First-principles data

formula  symmetry  case  method  result
CaHgBi  F$\bar{4}$3m  in the unit cell of CaAuBi  PBE+D3  lowest zone-center optical phonon frequency (negative if imaginary) 105.5 1/cm
K$_2$PbNiAs$_2$  Cmce  -  DFT-PBE  E$_{form}$ -0.2 eV atom⁻¹
CuInO$_2$  P4mm  pressure: 4 GPa  DFT-PBE  density of states within about 0.2 eV of the Fermi energy 0.296 states/eV per atom; average Fermi velocity 5.628 10⁵ m/s
LaH$_2$F  P6/mmm  -1% [11$\bar{2}$0] uniaxial strain  DFT-PBEsol  mean atomic volume 17 Å³/atom